{"compound": "the reaction C2H6* → 2 CH3* on Cu(111)", "method": "harmonic transition-state theory on optB88-vdW//rev-vdW-DF2", "remark": "the same calculation in rev-vdW-DF2 missed its lab check on barriers", "log10(k_1/s⁻¹), forward step, T = 200 °C": -18.1, "log10(k_1/s⁻¹), forward step, T = 300 °C": -12.9, "log10(k_1/s⁻¹), forward step, T = 400 °C": -9.3, "log₁₀(k_−1/s⁻¹), reverse step, per site with θ = 1 for each reacting adsorbate, T = 300 °C": -1.3, "log10 of the reactive sticking probability at 300 °C": -24.4}